First-principles data

Formula & Functional & Remark & Result \\
\hline
BH2OH* fragmentation step giving BH2* + OH* on an Mo(321) slab & harmonic transition-state theory on r²SCAN+rVV10//rev-vdW-DF2 & the same calculation in rev-vdW-DF2 missed its lab check on barriers & log10 of the forward rate constant in s⁻¹ (200 °C) 10.1; log10 of the forward rate constant in s⁻¹ (300 °C) 10.6; log10 of the forward rate constant in s⁻¹ (400 °C) 11.0; log10 of the backward rate constant in s⁻¹ (300 °C, per site at unit coverages) -0.6; log10 of the reaction probability per collision from the gas (300 °C) 0.0 \\
the reaction CH3CH2CH* → CH3CH2C* + H* on Si-terminated PtSi(011) (axes b < a < c) & harmonic transition-state theory on RPBE//rev-vdW-DF2 & - & log10 of the forward rate constant in s⁻¹ (200 °C) -2.4; log10 of the forward rate constant in s⁻¹ (300 °C) 0.3; log10 of the forward rate constant in s⁻¹ (400 °C) 2.2 \\
SiF2* dissociation into SiF* and F* on the Si-terminated C49-TiSi2(021) surface (a < c < b) & harmonic transition-state theory on rev-vdW-DF2 & this method missed its lab check on barriers & log10 of the forward rate constant in s⁻¹ (200 °C) 4.9; log10 of the forward rate constant in s⁻¹ (300 °C) 6.3; log10 of the forward rate constant in s⁻¹ (400 °C) 7.2; log10 of the backward rate constant in s⁻¹ (300 °C, per site at unit coverages) 5.2; log10 of the reaction probability per collision from the gas (300 °C) 0.0 \\
SiH(CH3)3* fragmentation step giving SiH(CH3)2* + CH3* on an Ni(111) slab & harmonic transition-state theory on rev-vdW-DF2 & this method missed its lab check on barriers; it probably has a faster way to split & log10 of the forward rate constant in s⁻¹ (200 °C) -0.8; log10 of the forward rate constant in s⁻¹ (300 °C) 1.3; log10 of the forward rate constant in s⁻¹ (400 °C) 2.8; log10 of the backward rate constant in s⁻¹ (300 °C, per site at unit coverages) -7.3; log10 of the reaction probability per collision from the gas (300 °C) -10.4 \\